First-principles data

monoclinic VTcBr2Cl4 (Cm) / r2SCAN+U+rVV10 / density: 3.69 g/cm³ / energy above competing phases: -20 meV/atom
cubic PtBiSb (P213) / r2SCAN+rVV10 / density: 12.11 g/cm³ / energy above competing phases: 10 meV/atom / cohesive energy: 4.21 eV/atom / states at Fermi level: 0.172 per eV per atom
monoclinic Hf(CN2)2 (C2/c) / PBE / density: 3.59 g/cm³ / energy above competing phases: 26 meV/atom / cohesive energy: 6.68 eV/atom
monoclinic Pb2Mg5Se7 (C2/m) / r2SCAN+rVV10 / density: 5.65 g/cm³ / energy above competing phases: 48 meV/atom / cohesive energy: 3.64 eV/atom